Hg₅S₆Sn (P2/m) by LAK => density of states within about 0.4 eV of the Fermi energy 0.175 states/eV per atom
NiPtTa (C2/m), biaxially strained by +3% in the (001) plane, cell otherwise fixed by r²SCAN => density of states within about 0.4 eV of the Fermi energy 0.432 states/eV per atom, total energy per atom referenced to zero strain 44.18 meV/atom, average in-plane stress (tensile positive) 14.73 GPa
Ti3RuCoCu (I4/mmm), -1.5% biaxial strain in the (001) plane by r²SCAN => density of states within about 0.4 eV of the Fermi energy 0.759 states/eV per atom, electron spin polarization in an energy window around EF 19.49 %, largest on-site spin moment 1.356 Bohr magnetons, total energy per atom referenced to zero strain 4.596 meV/atom, average in-plane stress (tensile positive) -3.403 GPa
Ca₃N₆W₂ (I4/mmm), biaxially strained by +2% in the (001) plane, cell otherwise fixed by SCAN => density of states within about 0.4 eV of the Fermi energy 0.081 states/eV per atom
MnPt9Au2 (P4/mmm), +1.5% biaxial strain in the (100) plane by OFR2 => density of states within about 0.4 eV of the Fermi energy 0.939 states/eV per atom, electron spin polarization in an energy window around EF 5.60 %, largest on-site spin moment 3.851 Bohr magnetons
Co₄Sb₃SnTi₈ (Cm) by GGA-PBEsol => density of states within about 0.4 eV of the Fermi energy 0.870 states/eV per atom
AuCu₅Ge₂Mg₈ (C2/m), under 4 GPa by BEEF-vdW => density of states within about 0.4 eV of the Fermi energy 0.282 states/eV per atom
Pd12In3Sn (P4/mmm) by LDA => density of states within about 0.4 eV of the Fermi energy 0.739 states/eV per atom
Bi₂C₄O₁₆Rb₆S (Fd-3) by HSE => density of states within about 0.4 eV of the Fermi energy 0.174 states/eV per atom
Co₂Ta (I4₁/amd) by GGA-PBEsol => density of states within about 0.4 eV of the Fermi energy 0.640 states/eV per atom
Pt4Se (P-421c) by GGA-PBEsol => density of states within about 0.4 eV of the Fermi energy 0.613 states/eV per atom
Li₇N₂₄Nb₁₂ (P-1), same cell size and shape as Li₇Nb₁₂O₂₄ by LDA => density of states within about 0.4 eV of the Fermi energy 0.264 states/eV per atom
Co₅Fe₂Ni₅ (C2/m), +0.5% (010) biaxial strain by GGA-PBEsol => density of states within about 0.4 eV of the Fermi energy 1.060 states/eV per atom, electron spin polarization in an energy window around EF -56.75 %, largest on-site spin moment 2.661 Bohr magnetons, total energy per atom referenced to zero strain 0.448 meV/atom, average in-plane stress (tensile positive) 1.382 GPa
Au₂La (Cmmm) by GGA-PBEsol => density of states within about 0.4 eV of the Fermi energy 0.718 states/eV per atom
ordered Sn₁.₂₅Si₀.₇₅Pb (P3m1), under 1 GPa by LAK => density of states within about 0.4 eV of the Fermi energy 0.167 states/eV per atom
CoFeMnPt (Imm2), ε_[100] = -3.6%, uniaxial by r²SCAN => density of states within about 0.4 eV of the Fermi energy 0.922 states/eV per atom, largest on-site spin moment 3.362 Bohr magnetons